amorphous SiO2 bearing 2.1 trimethylsiloxy (OSiMe3) groups and 2.1 OH per nm², C atom (in C11H20O2; bonded to H and 2 C) of reacted 2,2,6,6-tetramethyl-3,5-heptanedione (enol) (turned into C12H23O2 (with CH3 from the slab, on Si)), coverage 0.69 per nm² | r2SCAN ΔSCF on r2SCAN+rVV10 geometries (remark: not checked against measurements; one small patch, and a learned potential made the glass; the surface is metastable, as it has a lower form; other products may be lower) | core-level C 1s binding-energy shift (relative to C bonded to H and 2 C in gaseous Hthd) -1.32 eV | initial-state part of the C 1s shift (relative to C bonded to H and 2 C in gaseous Hthd) -0.57 eV | final-state (screening) part of the C 1s shift (relative to C bonded to H and 2 C in gaseous Hthd) -0.75 eV
reaction Ir(acac)(CO)2* → Ir(acac)(CO)* + CO* on Ir(211) precovered with 1.6 acac per nm², 1.82 nm² cell, acac: acetylacetonate | harmonic transition-state theory on r2SCAN+rVV10//rev-vdW-DF2 (remark: the same calculation in rev-vdW-DF2 missed its lab check on clean surfaces' barriers; the layer has a lower arrangement that the search missed; the layer rearranges into a higher form than its reference, and a lower one may exist; the search may have missed a lower arrangement of the layer; may be too fast, as any rise to the separated fragments isn't counted) | log10 of the reactive uptake coefficient at 300 °C, excluding site blocking by the layer 0.0
a-GaZnO (Ga:Zn = 1:2), Ga atom (neighbours O at 1.81, 1.82, 1.88 and 1.90 Å; nearest metal Zn at 2.78 Å; 4.67 Å from the defect) at an O vacancy holding one H (charge 0; as H on metal; the missing O was bonded to 2 Ga and 1 Zn; nearest metals Zn at 1.7 Å, Ga at 2.1 Å, Ga at 2.1 Å, Ga at 3.4 Å and Zn at 3.4 Å) | HSE06 on r2SCAN geometries (remark: not checked against measurements; a learned potential made the glass; it may ionize in a larger cell; this method's Ga and In couplings were 30 to 70% too small in two measured radicals; the isotropic part lacks core polarization; this form is never the stable one in HSE06) | a_iso for ⁶⁹Ga 38.9 MHz | smallest-magnitude principal value of the ⁶⁹Ga hyperfine tensor 36.7 MHz | intermediate-magnitude principal value of the ⁶⁹Ga hyperfine tensor 36.9 MHz | ⁶⁹Ga hyperfine coupling A_zz (largest-magnitude principal value) 43.0 MHz
bare TiN(100) facet, reaction AlEt3 → AlEt2* + Et* (dissociative adsorption), 1.16 nm² cell | r2SCAN+rVV10 | TS bond length of the Al–C bond that is cleaved 3.34 Å | ν_i(TS), lower bound 93 1/cm
the intermediate in the aqueous cleavage of the Si-Ge bond of SiH(GeH3)(OH)-GeH3 (a cluster model of SiGe) by HF with H3O⁺, 3 further explicit waters, etchant at 1 mol/L, its parts already together, associative path; at this point: adduct | ωB97M-V/SMD//B3LYP-D4 | Wiberg bond index of the Si–Ge bond to the leaving group 0.97 | IAO partial charge of the central Si 0.76 e | IAO charge on the leaving Ge 0.21 e | WBI(Si–F, new bond) 0.50
elementary step HfF4* + H* → HfF3* + HF* on HfSi(210) with Si termination (b < c < a setting) | RPBE//rev-vdW-DF2 (remark: this method puts whole depositions too far uphill) | ΔE_rxn (species adsorbed separately) 1.46 eV
diamond (C), pair made of beryllium at a substitutional site and beryllium at a substitutional site (Be_C–Be_C), charge +1, spin 1/2, about Cs symmetry, nucleus: C with 3 C at 1.51 to 1.52 Å and 1 Be at 1.80 Å, with the most spin | DD-PBE0 on HSE06 geometries | ¹³C Fermi contact term a 82.3 MHz | b(¹³C) (where A∥ = a + 2b) 34.9 MHz | Voronoi atomic spin population ρ 0.289 electrons
the gas-phase dissociative ionization e⁻ + MoEtCl4 → MoEtCl3 + Cl⁺ + 2 e⁻ | CCSD(T)//ωB97X-D3(BJ) (remark: not checked against measurements; some of this molecule's thresholds have a large triples correction) | thermodynamic energy threshold E_thr at 0 K 15.10 eV
amorphous InGaZnO4 with 6.9 OH/nm², band of the C-H stretch of CH bonded to two C and O (one mode per cell) at the reacting site before the step O-AlMe(OiPr)* + H2O → O-Al(OH)(OiPr)* + CH4 (earlier: AlMe2(OiPr) monomer binds at O-H and loses Me as CH4), 1.2 nm² cell | rev-vdW-DF2 (remark: one small patch, and a learned potential made the glass) | average interatomic distance in the bonds that stretch 1.107 Å
a-InGaO (In:Ga = 1:1), Ga atom (bonded to 4 O; 3.83 Å from the defect) at interstitial H (charge +1; as a hydroxyl; nearest metals In at 2.4 Å, Ga at 2.4 Å, Ga at 2.5 Å, In at 2.6 Å and In at 3.8 Å) | HSE06 on r2SCAN geometries (remark: such values missed their lab check; a learned potential made the glass) | ⁷¹Ga quadrupole coupling constant (C_Q) 17.3 MHz
amorphous In-Ga-Zn-O (In:Ga:Zn = 1:2:1), In atom (bonded to 6 O; 3.86 Å from the defect) at an O vacancy (charge +2; the missing O was bonded to 1 In and 2 Ga; nearest metals In at 2.4 Å, Ga at 2.4 Å, Zn at 2.7 Å, Zn at 2.8 Å and Zn at 3.0 Å) | r2SCAN (remark: such values missed their lab check, which had only other elements; a learned potential made the glass) | ¹¹⁵In C_Q 145 MHz | asymmetry η_Q of the quadrupole coupling tensor 0.57
bare Cu(111) surface, surface Cu atom (bonded to 9 Cu, and to B of the adsorbate; level with the adsorbate-free surface's top heavy atom; one of 3 alike) beside reacted BI3 (split into BI (on Cu) and 2 × I (on Cu)), coverage 1.14 per nm² | r2SCAN ΔSCF on r2SCAN+rVV10 geometries (remark: its lab check passed, but had no case like this; other products may be lower) | Cu 2p3/2 BE (vs. E_F, one-point calibration to experiment) 933.03 eV | ΔBE(Cu 2p3/2) vs. the substrate peak 0.23 eV | Cu 2p3/2 CLS in the initial-state approximation, relative to the substrate peak 0.39 eV | relaxation contribution to the Cu 2p3/2 chemical shift with respect to the substrate peak -0.16 eV
parallel MgCl2-on-HfS2 heterobilayer sliding from the AbC AbC to the AbC BcA configuration, sites lettered from the bottom, anions in capitals, strained to a common lattice | r2SCAN+rVV10 (remark: not checked against measurements) | in-plane lattice constant 3.622 Å | in-plane strain ε_xx = ε_yy of the HfS2 layer -0.14 % | in-plane strain ε_xx = ε_yy of the MgCl2 layer 0.26 % | change in the electrostatic potential rise from the vacuum below to the vacuum above -32.6 mV | 2D ferroelectric polarization (half the magnitude of the out-of-plane dipole change per area on switching) 0.145 pC/m | interlayer binding energy, AbC AbC stacking 13.35 meV Å⁻²
the Σ5 (310)[001] symmetric tilt grain boundary in CsCl-type NiAl, pulled along its normal at 0 K with the lateral lattice held, 112-site bicrystal 5.7 Å across at its narrowest with boundaries 13 Å apart, 450 eV cutoff, strain counted from the clean bicrystal's length, tension positive | r2SCAN | tensile stress at 15.75% strain 21.2 GPa | tensile stress at 21% strain 15.9 GPa
hexagonal La2O3 in P-3m1, no. 164, pair made of a hafnium-on-lanthanum substitution and a vacant lanthanum site (Hf_La–Va_La), charge -3, spin 1/2, about C1 symmetry, nucleus: La with 7 O at 2.33 to 2.75 Å, 6.8 Å from the atom with the most spin | DD-PBE0 on HSE06 geometries (remark: not fully relaxed; probably depends on the cell's size; the isotropic part lacks core polarization) | ¹³⁹La isotropic hyperfine coupling constant 14.8 MHz | anisotropic HF constant b of ¹³⁹La (defined by A∥ = a + 2b) -0.28 MHz
SiH3N(CH3)2* on Mo3Si(110) (Si-terminated) with 5.9 I per nm² pre-adsorbed, 1.35 nm² cell | rev-vdW-DF2 (remark: this method missed its lab check on clean surfaces) | E_ads (negative if bound) -0.38 eV
gas-phase abstraction reaction of Si(CH3)4 with NH2 to give Si(CH2)(CH3)3 and NH3 | transition-state theory with Eckart tunneling on r2SCAN-D4//ωB97X-D3(BJ) | log₁₀ of the rate coefficient in cm³ molecule⁻¹ s⁻¹ at 100 °C in the high-pressure limit -13.5 | log₁₀ of the rate coefficient in cm³ molecule⁻¹ s⁻¹ at 200 °C in the high-pressure limit -13.3 | log₁₀ of the rate coefficient in cm³ molecule⁻¹ s⁻¹ at 300 °C in the high-pressure limit -13.2 | log₁₀ of the rate coefficient in cm³ molecule⁻¹ s⁻¹ at 400 °C in the high-pressure limit -13.0
gas-phase dissociation Y(OH)(OiPr)2⁺ → Y(OH)(OiPr) + OiPr⁺ (rearranged) | ωB97M-V//ωB97X-D3(BJ) (remark: not checked against measurements) | energy of dissociation at 0 K 1.90 eV
reaction Zr(CH3O)(MeCp)2(CH3)* → Zr(MeCp)2(CH3)* + CH3O* on Si-terminated ZrSi2(021) (axes c < a < b) | harmonic transition-state theory on RPBE//rev-vdW-DF2 (remark: an earlier saddle may be higher; only an estimate, as no saddle converged) | log10 of the forward rate coefficient in s⁻¹ at 200 °C -0.7 | log10 of the forward rate coefficient in s⁻¹ at 300 °C 1.4 | log10 of the forward rate coefficient in s⁻¹ at 400 °C 2.9 | lg(k_rev/s⁻¹) at 300 °C, site-normalised, unit coverages 3.2 | log10 of the reactive sticking probability at 300 °C -19.2
amorphous In-Ga-Zn-O (In:Ga:Zn = 3:2:1), O atom (bonded to 2 In and 1 Ga; 3.50 Å from the defect) at an O vacancy (charge +2; the missing O was bonded to 1 In and 2 Ga; nearest metals In at 2.3 Å, Ga at 2.3 Å, Ga at 2.4 Å, In at 2.9 Å and In at 3.4 Å) | r2SCAN (remark: such values missed their lab check; a learned potential made the glass; includes a lasting rearrangement of the glass) | nuclear quadrupole coupling constant C_Q of ¹⁷O 4.41 MHz | asymmetry η_Q of the quadrupole coupling tensor 0.52
bare C54-phase TiSi2(001), C atom (bonded to 3 H and C; 2.7 Å above the adsorbate-free surface's top heavy atom) of intact adsorbed W(NtBu)2(NMe2)2, coverage 0.64 per nm² | RPBE ΔSCF on r2SCAN+rVV10 geometries (remark: not checked against measurements; the thin slab distorts; the surface is metastable, as it has a lower form; partly dissociated, with a bond stretched by over 18%; a bond of the surface opens) | core-level C 1s binding-energy shift (relative to C bonded to 3 H and C in gaseous W(NtBu)2(NMe2)2, after adding the adsorbate-free surface's work function) -1.24 eV
a-GaZnO (Ga:Zn = 1:5), O atom (bonded to 1 Ga and 2 Zn; to 1 Ga and 3 Zn without the defect; 2.64 Å from the defect) at an O vacancy holding one H (charge -1; as H on metal; the missing O was bonded to 4 Zn; nearest metals Zn at 1.6 Å, Zn at 1.8 Å, Zn at 2.1 Å, Zn at 2.3 Å and Zn at 3.1 Å) | LAK on r2SCAN geometries (remark: such values missed their lab check; a learned potential made the glass; it may ionize in a larger cell; metals trap two of the electrons, and in HSE06 such forms are almost never as stable as charge +1) | nuclear quadrupole coupling constant C_Q of ¹⁷O 4.26 MHz
hydroxylated wurtzite ZnO(0001) surface with 5.6 OH per nm² in bridge sites, surface O atom (bonded to H and 2 Zn; accepting an H bond from O; 0.2 Å above the adsorbate-free surface's top heavy atom) beside intact adsorbed ClF3, coverage 0.92 per nm² | r2SCAN+rVV10 (remark: the slab has an unscreened polarization field; partly dissociated, with a bond stretched by over 18%; at best metastable, as a reacted form is lower; a bond of the surface opens) | O-H bond distance 0.96 Å | minimum bond distance r_min(O–Zn) 2.10 Å | distance from O to its farthest bonded Zn neighbor 2.13 Å | H···acceptor distance of the hydrogen bond accepted from O 1.55 Å
C6H6 adsorbed on the Si/Ti-terminated Ti5Si3(0001) surface | rev-vdW-DF2 (remark: the program warned about an electronic state) | ZPE change on adsorption -0.06 eV | adsorbate-induced work function change, one adsorbate per 1.44 nm² -0.39 eV | harmonic ν_max of the adsorbate 3086 1/cm
unsupported (111) nanosheet comprising 5 cationic layers of orthorhombic Pca21-Hf0.5Zr0.5O2, polar axis c, Hf and Zr in alternate planes, with 4 × (O replaced by NH) on each face per 45 Å² cell | LDA on r2SCAN+rVV10 geometries (remark: not checked against measurements; sensitive to the arrangement of H) | vacuum level offset ΔE_vac (positive polar face minus negative polar face) -1.24 eV
La+P co-substituted Hf0.5Zr0.5O2 with the tetragonal P42/nmc structure (cation-site fractions: 6.25% La, 6.25% P), stress-free, one quasi-random Hf14Zr14La2P2O64 cell | HSE06 on r2SCAN+rVV10 geometries (remark: not checked against measurements; the polar phase is strongly distorted; a more distorted form of the stress-free polar phase is lower; the tetragonal cell is distorted, and is tetragonal only on average) | highest occupied level relative to that of the polar Pca2_1 phase, aligned at the anions -0.14 eV | conduction-band offset relative to the polar Pca21 phase (anion-aligned) 0.24 eV
amorphous HfO2 film on amorphous Al2O3, Hf atom (bonded to 7 O at 2.02 to 2.36 Å; 1.7 Å from the defect's centre; 0.6 Å into the amorphous HfO2 from the interface) at an O vacancy (charge +2; 0.5 Å into the amorphous HfO2 from the interface) in a stack | HSE06 (remark: one small model of the interface; includes a wider rearrangement of the stack; atoms move off their sites) | q_Hf (IAO, ground state) 1.59 e
Mo((CH3)3CN)2Cl2 adsorbed on Mo(110) precovered with 5.7 CH3 per nm², 1.75 nm² cell | RPBE//rev-vdW-DF2 (remark: the same calculation in rev-vdW-DF2 missed its lab check on clean surfaces; a ligand has nearly left the adsorbed molecule; an adsorbed state may be short-lived; it may split as it lands) | ΔE_ads relative to the clean surface (positive = weaker adsorption) 3.76 eV
neutral complex [ScF2(OH)(H2O)3] in water, distorted octahedral, singlet | ωB97M-V/SMD//B3LYP-D4 with no outer waters | E(HOMO) -10.574 eV | LUMO energy (may be a diffuse state) 0.529 eV | gas-to-solution transfer energy (continuum solvent model) -251.4 kJ/mol | dipole moment 18.69 D
single free-standing layer of hexagonal BN, one impact of a neutral 15 eV Ar atom, incident along the normal, aimed at a point 0.1 Å from the highest B atom, on a line that passes 0.10 Å from B at the top and 1.38 Å from N at the top, slab at 0 K | r2SCAN molecular dynamics (remark: one trajectory, not a mean) | Ar projectile depth at deepest penetration (from the topmost host atom, positive downward) -1.13 Å | closest-approach distance r_min of the projectile to any boron atom 1.54 Å | closest-approach distance r_min of the projectile to any nitrogen atom 2.10 Å | maximum B recoil energy in the slab 1.99 eV | maximum N recoil energy in the slab 1.99 eV
N-for-O substitution in amorphous In-Ga oxide with 1 In to every 5 Ga, Fermi level at the conduction band minimum, against ½N2 and ½O2 | HISS (remark: a learned potential made the glass; not checked against measurements, and a related check on crystals missed) | standard deviation of the defect formation energy across sites (q = +1) 0.64 eV | standard deviation of the defect formation energy across sites (q = -1) 0.46 eV
inward diffusion of O at the Al-terminated RuAl(100) surface, the most weakly bound atom of an adsorbed layer of 5.6 O atoms/nm² (4 per cell), with the others left on the surface, from its most stable site on the surface to that up to 2.15 Å deep | rev-vdW-DF2 (remark: not checked against measurements; the saddle leads to a state with another adatom moved) | overall activation energy (no ZPE) 3.05 eV